amorphous InGaZnO4 with a low mass density of 5.53 g cm⁻³, O atom (bonded to 3 Ga; 2.58 Å from the defect) at an O vacancy (charge +2; the missing O was bonded to 1 Ga and 3 Zn; nearest metals Ga at 2.3 Å, Zn at 2.6 Å, Zn at 3.1 Å, Zn at 3.5 Å and Ga at 3.6 Å) by r²SCAN (remark: such values missed their lab check; a learned potential made the glass) => quadrupole coupling C_Q of ¹⁷O 5.31 MHz, field-gradient asymmetry η 0.41
In-Ga-Zn oxide (amorphous, 1:3:2 metal atomic ratio), O atom (bonded to 2 Ga and 1 Zn; 3.75 Å from the defect) at interstitial H (charge -1; as a hydroxyl; nearest metals Zn at 2.6 Å, In at 2.6 Å, In at 2.7 Å, Ga at 3.0 Å and Ga at 3.1 Å) by r²SCAN (remark: such values missed their lab check; a learned potential made the glass; metals trap two of the electrons, and in HSE06 such forms are almost never as stable as charge +1) => quadrupole coupling C_Q of ¹⁷O -3.35 MHz, field-gradient asymmetry η 0.79
In-Ga-Zn oxide (amorphous, 5:1:6 metal atomic ratio), O atom (bonded to 4 In at 2.10 to 2.60 Å), quenched, defect-free, sample ID 1 by LAK on r2SCAN geometries (remark: such values missed their lab check; a learned potential made the glass) => quadrupole coupling C_Q of ¹⁷O 3.22 MHz
In-Ga-Zn oxide (amorphous, 2:1:2 metal atomic ratio), O atom (bonded to 3 In and 1 Ga; 3.77 Å from the defect) at an O vacancy holding two H (charge +2; as one H on metal and a hydroxyl; the missing O was bonded to 3 In and 1 Ga; nearest metals Ga at 1.8 Å, In at 2.3 Å, In at 2.5 Å, In at 2.5 Å and Ga at 3.6 Å) by LAK on r2SCAN geometries (remark: such values missed their lab check; a learned potential made the glass; the sign means little, as η is near 1) => quadrupole coupling C_Q of ¹⁷O -2.27 MHz
In-Ga-Zn oxide (amorphous, 4:1:1 metal atomic ratio), O atom (bonded to 3 In and 1 Zn at 2.11 to 2.42 Å), quenched, defect-free, sample ID 4 by r²SCAN (remark: such values missed their lab check; a learned potential made the glass) => quadrupole coupling C_Q of ¹⁷O 4.49 MHz, field-gradient asymmetry η 0.23
amorphous In-Ga oxide (In:Ga = 1:5), O atom (bonded to 2 In and 1 Ga; 3.10 Å from the defect) at interstitial H (charge +1; as a hydroxyl; nearest metals Ga at 2.3 Å, Ga at 2.4 Å, Ga at 2.5 Å, Ga at 2.8 Å and Ga at 3.4 Å) by HSE06 on r2SCAN geometries (remark: such values missed their lab check; a learned potential made the glass; includes a lasting rearrangement of the glass) => quadrupole coupling C_Q of ¹⁷O 3.94 MHz
amorphous In-Ga-Zn oxide (In:Ga:Zn = 5:1:3), O atom (bonded to 2 In and 1 Ga; 3.41 Å from the defect) at interstitial H (charge +1; as a hydroxyl; nearest metals Zn at 2.2 Å, Ga at 2.4 Å, In at 2.5 Å, In at 2.8 Å and In at 2.9 Å) by HSE06 on r2SCAN geometries (remark: such values missed their lab check; a learned potential made the glass) => quadrupole coupling C_Q of ¹⁷O 5.12 MHz
amorphous In-Ga-Zn oxide (In:Ga:Zn = 1:3:6), O atom (bonded to 2 Ga and 1 Zn; 2.92 Å from the defect) at interstitial H (charge -1; as H on metal; nearest metals Ga at 1.6 Å, In at 2.4 Å, Zn at 2.9 Å, Ga at 2.9 Å and Ga at 3.0 Å) by LAK on r2SCAN geometries (remark: such values missed their lab check; a learned potential made the glass; usually not the lowest form at this charge) => quadrupole coupling C_Q of ¹⁷O 5.00 MHz
amorphous In-Ga-Zn oxide (In:Ga:Zn = 1:2:1), O atom (bonded to 1 Ga and 2 Zn; 3.88 Å from the defect) at interstitial H (charge -1; as H on metal; nearest metals Zn at 1.5 Å, Ga at 2.1 Å, In at 3.3 Å, Zn at 3.4 Å and Ga at 3.5 Å) by HSE06 on r2SCAN geometries (remark: such values missed their lab check; a learned potential made the glass; usually not the lowest form at this charge; includes a lasting rearrangement of the glass) => quadrupole coupling C_Q of ¹⁷O 4.66 MHz